{"compound": "AgMo6Ru", "space_group": "Pm-3, No. 200", "method": "BEEF-vdW", "density of states within about 0.2 eV of the Fermi level [states/eV per atom]": 1.263}
{"compound": "MgNiP", "space_group": "I4/mmm, No. 139", "method": "MVS", "density of states within about 0.2 eV of the Fermi level [states/eV per atom]": 0.223}
{"compound": "BaCoF6", "space_group": "R-3m", "method": "PBEsol+SOC", "density of states within about 0.2 eV of the Fermi level [states/eV per atom]": 0.827, "largest spin moment on one atom [μB]": 0.764, "largest orbital moment on one atom, in size [μB]": 0.233}
{"compound": "Mo5Sb2Ti", "space_group": "P-4m2, No. 115", "method": "HSEsol", "density of states within about 0.2 eV of the Fermi level [states/eV per atom]": 0.407}
{"compound": "GaHf2Zr3", "space_group": "P4/mmm, No. 123", "method": "DFT (LDA)", "density of states within about 0.2 eV of the Fermi level [states/eV per atom]": 1.256}
{"compound": "GaMgPd", "space_group": "I4mm, No. 107", "method": "DFT-PBEsol", "density of states within about 0.2 eV of the Fermi level [states/eV per atom]": 0.282, "mean Fermi velocity [10⁵ m/s]": 8.612, "shear modulus (Hill average) [GPa]": 40.89, "Young's modulus (Hill average) [GPa]": 106.9, "elastic constant C11 [GPa]": 129.7, "elastic constant C12 [GPa]": 103.4}
{"compound": "cerium oxytelluride", "space_group": "P-3m1, No. 164", "method": "DFT (LDA)", "density of states within about 0.2 eV of the Fermi level [states/eV per atom]": 2.916, "spin polarisation near the Fermi level [%]": 78.26, "largest spin moment on one atom [μB]": 0.746}
{"compound": "hcp aluminium", "system": "+0.8% uniaxial strain along [0001]", "method": "GW (G₀W₀@PBEsol)", "remark": "doubtful: the k-mesh, or the interpolation on it, may be too coarse", "density of states within about 0.2 eV of the Fermi level [states/eV per atom]": 0.414}
{"compound": "NTi3", "space_group": "R-3c, No. 167", "method": "WC", "density of states within about 0.2 eV of the Fermi level [states/eV per atom]": 0.814}
{"compound": "thorium nitride", "space_group": "Fm-3m, No. 225", "system": "on the lattice of ScN", "method": "DFT (LDA)", "density of states within about 0.2 eV of the Fermi level [states/eV per atom]": 0.380, "mean Fermi velocity [10⁵ m/s]": 9.576}
{"compound": "Al2Co3Ge2", "space_group": "Immm, No. 71", "method": "LAK", "density of states within about 0.2 eV of the Fermi level [states/eV per atom]": 0.398}
{"compound": "CdCoNiPb", "space_group": "F-43m", "method": "DFT-PBEsol", "density of states within about 0.2 eV of the Fermi level [states/eV per atom]": 0.801, "mean Fermi velocity [10⁵ m/s]": 3.401, "spin polarisation near the Fermi level [%]": -32.94, "shear modulus (Hill average) [GPa]": 35.05, "Young's modulus (Hill average) [GPa]": 94.80, "elastic constant C11 [GPa]": 130.6}
{"compound": "GeYZn2", "space_group": "P4/mmm, No. 123", "system": "+0.8% biaxial strain in the (001) plane", "method": "DFT-r2SCAN", "density of states within about 0.2 eV of the Fermi level [states/eV per atom]": 0.268, "mean Fermi velocity [10⁵ m/s]": 9.657, "energy relative to the unstrained cell [meV/atom]": 1.382, "mean in-plane stress, positive in tension [GPa]": 1.519}
{"compound": "SnTi", "space_group": "P63/mmc, No. 194", "method": "SOGGA", "remark": "doubtful: it relaxed to a cell whose proportions differ from the given one's by over 8%", "density of states within about 0.2 eV of the Fermi level [states/eV per atom]": 0.866, "mean Fermi velocity [10⁵ m/s]": 2.472}
{"compound": "VRh", "space_group": "Cmmm", "method": "DFT-r2SCAN", "density of states within about 0.2 eV of the Fermi level [states/eV per atom]": 0.584, "mean Fermi velocity [10⁵ m/s]": 3.161, "Drude plasma energy (mean over directions) [eV]": 3.789, "resistivity times mean free path, ρλ (mean over directions) [10⁻¹⁶ Ω m²]": 14.84}
{"compound": "N3TaTi2", "space_group": "I4/mmm, No. 139", "method": "DFT-r2SCAN", "density of states within about 0.2 eV of the Fermi level [states/eV per atom]": 0.423, "shear modulus (Hill average) [GPa]": 181.4, "Young's modulus (Hill average) [GPa]": 455.7, "elastic constant C11 [GPa]": 541.9, "elastic constant C12 [GPa]": 250.3, "elastic constant C13 [GPa]": 139.1}